DFT results

At the CHGNet 0.3.0 (machine-learned potential) level, Cs2PtAuF6 (Fm-3m, cubic) shows a bulk modulus B of 41 GPa.
At the PBE+D3(BJ) level, Sn2S3Se (Pmc21) (-1.2% uniaxial strain along [010]) (remark: doubtful) shows an electron effective mass m* of 0.34 m_e.
At the MS2 level, VPt2Se4Te2 (P-3m1, trigonal) shows a total magnetic moment per atom of 0.2 μB/atom.
According to optB88-vdW, Hf2ZrSe5Te (Cm, monoclinic) (biaxially strained by -3% in the (100) plane) has a cell volume per atom of 26 A^3/atom.